Computed values

HSE06 hybrid DFT run on hexagonal La2O3 [P-3m1], Y on La's site next to a vacancy of O, charge +1, spin 1/2, on the O site with 6 La at a mean 2.73 Å, about Cs symmetry, nucleus: La with 6 O at 2.31 to 2.76 Å, 3.89 Å from the atom with the most spin, mean of 2 alike (remark: the isotropic part lacks core polarization) finished: smallest-magnitude principal value of the HFC tensor A(¹³⁹La) = 101 MHz, intermediate-magnitude principal value of the ¹³⁹La hyperfine tensor = 102 MHz, principal ¹³⁹La hyperfine coupling of largest magnitude = 161 MHz